Simulation summary

When Mg on In's site in zinc-blende InP (F-43m) (charge -1) is calculated with HSE06, the Mg–P distance to the 4 nearest P neighbors is 2.53 Å and the Mg–P bond-stretching stiffness for each of the 4 P atoms closest to Mg is 4.2 eV/Å².
When a C atom (in CH3Ga; bonded to 3 H and Ga) of reacted GaMe3 (split into CH3Ga (on Ir) and 2 × CH3 (on Ir)) on (2×2)-O_fcc/Ir(111) at θ_O = 0.25 (adsorbed at a surface density of 0.98 × 10¹⁴ per cm²) is calculated with r2SCAN on r2SCAN+rVV10 geometries (remark: other products may be lower), the Bader charge on C in the ground state is -0.42 e, the final-state Bader charge of C, including the core-hole charge is -1.20 e and the adsorbate Bader electron gain in the core-hole state (overstates charge transfer) is 0.76.
When a C atom (in C8H25HfN4; bonded to 3 H and N; one of 8 alike) of reacted Hf(NMe2)4 (turned into C8H25HfN4 (with H from the slab, on O and Ti)) on hydroxylated anatase TiO2(001), with 4.7 terminal OH per nm² (coverage 0.78 per nm²) is calculated with r2SCAN on r2SCAN+rVV10 geometries (remark: the real surface's full reconstruction is left out; other products may be lower), the Bader charge on C in the ground state is 0.40 e, the final-state Bader charge of C, including the core-hole charge is -0.77 e, the adsorbate Bader electron gain in the core-hole state (overstates charge transfer) is 0.13 and the range of initial-state C 1s core-level shifts among like atoms (max − min) is 0.43 eV.
When the gas-phase reaction [Y(NEtMe)3]2 → 2 Y(NEtMe)3 is calculated with a collision-limit estimate on r2SCAN-D4//PBE0-D3(BJ) (remark: not checked against measurements), the log10(k∞,max/s⁻¹) at 200 °C is -5.2, the log10(k∞,max/s⁻¹) at 300 °C is -0.8 and the log10(k∞,max/s⁻¹) at 400 °C is 2.3.